First-principles data

Formula & Symmetry & Case & Theory & Remark & Substitution energy [eV] \\
\hline
InGaSe2 & P-6m2 & Pb substituting for Ga, 1 in 8 & MACE-MPA-0+D3(BJ) (machine-learned potential) & - & 1.1 \\
Mg₂Cs₂Br₃I₃ & P6̄m2, #187 & silver atom occupying a magnesium lattice site, substitution level 1/6 & r2SCAN meta-GGA & doubtful: it includes the strain energy of another functional's geometry & 3.9 \\
HfZrO4 & I-4m2 & Ta substituting for Hf, 1 in 5 & DFT (PBE) & doubtful: it includes the strain energy of another functional's geometry & 3.3 \\
Cu2AgTaSe4 & P-42m & Mo substituting for Ta, 1 in 4 & DFT-LDA & doubtful: it includes the strain energy of another functional's geometry & 2.1 \\
SnCaF₆ & R3̄, #148 & gallium atom occupying a tin lattice site, substitution level 1/4 & revPBE & doubtful: it includes the strain energy of another functional's geometry & 2.4 \\
TiHfO₄ & P2₁/m, #11 & phosphorus atom occupying an oxygen lattice site (next to 1 Ti), substitution level 1/32 & revPBE & doubtful: it includes the strain energy of another functional's geometry & 6.0 \\
fcc Au & - & substitutional manganese impurity, substitution level 1/27 & SevenNet-l3i5 (machine-learned potential) & - & 0.0 \\
PbSb2O6 & P-31m & W substituting for Sb, 1 in 12 & r2SCAN+rVV10 & - & -1.6 \\
Al₂InScN₄ & I4̄, #82 & silicon atom occupying an indium lattice site, 1-in-4 doping, with -1% equibiaxial strain parallel to (001) & DFT (PBEsol) & - & -0.7 \\
Ge2Si & Imma & Al substituting for Ge (next to 4 Ge), 1 in 20 & PW91 & doubtful: it includes the strain energy of another functional's geometry & 0.3 \\
Sb2O5 & Cmcm & N substituting for O (site 3 of 3), 1 in 30 & PBE+D3(BJ) & - & 4.1 \\
ZnS & Cm, #8 & aluminum atom occupying a zinc lattice site (site 2 of 5), substitution level 1/15 & DFT (PBEsol) & - & 1.1 \\
PbCaS₂ & R3̄m, #166 & arsenic atom occupying a sulfur lattice site, substitution level 1/14 & PET-MAD-S 1.6 (machine-learned potential) & - & 2.1 \\
AlMo₂WN₄ & P1, #1 & sulfur atom occupying a nitrogen lattice site (next to 1 Mo and 2 W), substitution level 1/12 & r2SCAN meta-GGA & doubtful: it includes the strain energy of another functional's geometry & -1.1 \\
TiSi₃C₄ & P4̄m2, #115 & scandium atom occupying a titanium lattice site, substitution level 1/4 & DFT (PBEsol) & - & 1.2 \\
hcp Hf & P63/mmc & Sc substituting for Hf, 1 in 36 & DFT (PBEsol) & - & -0.1 \\